DFT results

Q: What does r2SCAN on r2SCAN+rVV10 geometries give for a surface Cu atom (bonded to 9 Cu, and to 2 Si of the adsorbate; 0.1 Å above the adsorbate-free surface's top heavy atom) beside intact adsorbed Si2H6 on adsorbate-free Cu(111) (at a coverage of 1.14/nm²) (remark: partly dissociated, with a bond stretched by over 18%; at best metastable, as a reacted form is lower)?
A: The Q_Bader of Cu (ground state) is -0.19 e and the Cu Bader charge (core-hole state, incl. hole charge) is 0.38 e.